Computed values

r2SCAN on PBEsol geometries run on CuAl (C2/m), random distribution of Cl on the Cu sublattice, 6.0 defects per 100 lattice sites, i.e. 12% of the Cu sublattice (remark: the lattice partly rebuilt itself on relaxing) finished: approximate relative contribution of aluminum to the PDOS at E_F = 29 %, approximate relative contribution of copper to the PDOS at E_F = 67 %, approximate relative contribution of chlorine to the PDOS at E_F = 4 %
HSE06 on r2SCAN geometries run on amorphous Ga-Zn oxide (Ga:Zn = 5:1), O atom (bonded to 2 Ga and 1 Zn; 2.89 Å from the defect) at an O vacancy holding two H (charge +2; as one H on metal and a hydroxyl; the missing O was bonded to 3 Ga; nearest metals Ga at 1.9 Å, Ga at 2.0 Å, Ga at 2.1 Å, Zn at 3.0 Å and Ga at 3.1 Å) (remark: such values missed their lab check; a learned potential made the glass) finished: C_Q (e²qQ/h) of ¹⁷O = 6.47 MHz
optB88-vdW on rev-vdW-DF2 geometries run on bare Re(0001), ordered monolayer of the amine C18H39N (R-NH2 → RNH2*, R = octadecyl), 4.36 molecules per nm², 2 per cell (remark: this kind of calculation missed its lab check; such changes were mostly too negative; noisy by about 0.05 eV) finished: WF shift vs. uncoated substrate = -2.89 eV
rev-vdW-DF2 run on cyclo[CH(O)CH2CH2CHCHCH2CH2CH]_ads → cyclo[C(O)CH2CH2CHCHCH2CH2CH]_ads + H_ads at the platinum (111) surface (remark: not checked against measurements) finished: energy of reaction with all species adsorbed separately = -0.88 eV